First-principles data

Crystal, Symmetry, Case, Method, Remark, Result
K2CdSbH, P21/m, "(010) face, 9.6 Å thick", AM05, doubtful: it includes the strain energy of another functional's geometry, surface energy σ 0.3 J/m²
ScHfCoZn intermetallic, P4mm, "Zr_Hf, 25% Zr substitution", PBEsol+SOC, -, electronic density of states near the Fermi level (within about 0.4 eV) 0.782 states/eV per atom; largest orbital moment magnitude on any atom 0.022 μ_B
Hf3Zr2ScCoBi2, Ama2, -, PBEsol, -, enthalpy of formation -0.4 eV/atom
Na3Sr2CaSb2Bi, Amm2, "neutral Bi vacancy, 36-atom cell", B3LYP, -, net μ_spin per cell 1 μ_B; maximum spin magnetic moment on a single atom 0.077 μ_B
Ru2Ni2Cu3 intermetallic, R3m, "(11-20) face, 5.1 Å thick", PBEsol, -, electronic density of states near the Fermi level (within about 0.2 eV) 1.434 states/eV per atom
LaYBi2 intermetallic, R-3m, "Li_i[0], relative to the pure elements, supercell of 28 atoms", PBEsol, -, formation energy 0.0 eV
zinc sulfide (ZnS), P3m1, "Sn_S (site 8 of 8), 4.17% Sn substitution", WC, doubtful, theoretical gap between the highest occupied and lowest unoccupied levels 0.000 eV
La4AgAl intermetallic, P4/mmm, -, HSE06, -, theoretical band gap 0.0 eV
PtPd6Au2, C2/m, "(100) surface, 12.5 Å film", PBEsol, -, workfunction 5.1 eV
MoSi2-type Ti2Pd, I4/mmm, "Ge_Ti, substitution level 1/18", r2SCAN+SOC, -, electronic density of states near the Fermi level (within about 0.4 eV) 0.736 states/eV per atom
NpSeO5, -, sheet, LDA+U, -, electron affinity 4.7 eV
lanthanum yttrium bismuth telluride (La5YBi2Te4), C2, -, HISS, -, volume 34 Å3/atom
magnesium nickel oxide (MgNiO3), R-3, "Va_Ni[0], 40-atom supercell", PBEsol+SOC, -, net μ_spin per cell 3.998 μ_B; maximum spin magnetic moment on a single atom 0.515 μ_B; largest orbital moment magnitude on any atom 0.009 μ_B
calcium cobalt nickel arsenide (Ca2CoNi3As4), C222, "Pd_Ni (4-fold site), substitution level 1/9", r²SCAN, -, electronic density of states near the Fermi level (within about 0.4 eV) 0.463 states/eV per atom; DOS spin polarization near E_F -9.26 %; net μ_spin per cell 5.446 μ_B; maximum spin magnetic moment on a single atom 1.579 μ_B
Mo2VSe2Te4, P3m1, "Va_Se[0] (site 2 of 2), relative to the pure elements, supercell of 36 atoms", rMS-RPBEl, doubtful: it includes the strain energy of another functional's geometry, formation energy 1.3 eV
vanadium cadmium iodide (VCdI4), C2/m, -, r2SCAN+D3(BJ), -, m_e* 0.47 m0